First-principles data

La₅O₉Sc [R3] / MACE-MPA-0 (machine-learned potential) / formation energy per atom: -3.6 eV/atom
CoRu₄ [P3̄m1] / PBE / mean atomic volume: 13 Å^3/atom